DFT results

## NiGaO3 (P-1)
r2SCAN+U results
lattice vibrational free energy at 50 K: 73 meV/atom
lattice vibrational free energy at 100 K: 72 meV/atom
lattice vibrational free energy at 200 K: 66 meV/atom
lattice vibrational free energy at 298 K: 53 meV/atom
lattice vibrational free energy at 600 K: -21 meV/atom
lattice vibrational free energy at 1000 K: -174 meV/atom

## InCl₃ (No. 12), conduction electrons
HSE06 + SOC results
highest power factor normalised by the relaxation time at 300 K with a Seebeck coefficient of magnitude no less than 100 microvolts per K: 2.8 ×10¹⁰ W/(m K² s)
highest power factor normalised by the relaxation time at 600 K with a Seebeck coefficient of magnitude no less than 100 microvolts per K: 7.8 ×10¹⁰ W/(m K² s)

## HfPN₃ (No. 15), at 600 K
r2SCAN results
lattice contribution to the thermal conductivity parallel to a: 3.8 W/m·K
LTC along the b-axis: 3.3 W/m·K
LTC along the c-axis: 5.8 W/m·K

## IrB₂ (No. 59)
r2SCAN results
remark: In frozen waves, with the same functional and other k-points, the mode nearest to the one at 77 cm⁻¹ lies at 62, so that frequency is doubtful
Δa/a (%) per 1% ΔV/V: 0.48
percent change in lattice parameter b per 1% change in volume: 0.28
percentage change in lattice constant c for a volume change of 1%: 0.24